Calculated properties

formula  space group  system  theory  remark  result
tungsten(IV) sulfide  P-3m1, no. 164  -  DFT-r2SCAN  -  mean density of states in a window of roughly ±0.2 eV centred on EF 0.372 states/eV per atom
CaSe₄Sn₂Zn  P4mm, no. 99  -  DFT (LDA)  -  mean density of states in a window of roughly ±0.2 eV centred on EF 0.221 states/eV per atom
WMoTe2S2  -  sheet, +1.2% biaxial strain in its plane  optB88-vdW  -  mean density of states in a window of roughly ±0.2 eV centred on EF 0.344 states/eV per atom; strain energy 4.256 meV atom⁻¹; average in-plane stress (tensile positive) 1.489 N/m
ZnAl  R-3m  -  DFT-PBE  -  mean density of states in a window of roughly ±0.2 eV centred on EF 0.339 states/eV per atom; Fermi-surface average of vF 13.89 10⁵ m/s; ΔE relative to Cm -3.85 meV atom⁻¹
C₅Hf₂NbTa₂  Imm2, no. 44  -  LAK  -  mean density of states in a window of roughly ±0.2 eV centred on EF 0.282 states/eV per atom
Ag₂GaLi  Fm-3m, no. 225  -  RPBE  -  mean density of states in a window of roughly ±0.2 eV centred on EF 0.267 states/eV per atom; Fermi-surface average of vF 12.31 10⁵ m/s
Hf3AlN  Cmcm  +2.25% biaxial strain in the (001) plane  DFT-PBE  -  mean density of states in a window of roughly ±0.2 eV centred on EF 0.490 states/eV per atom; strain energy 13.86 meV atom⁻¹; half-trace of the in-plane stress tensor (compression negative) 5.731 GPa
Al₄As₃N  P-43m, no. 215  fixed Ga₄As₃N cell  optB86b-vdW  doubtful  mean density of states in a window of roughly ±0.2 eV centred on EF 0.038 states/eV per atom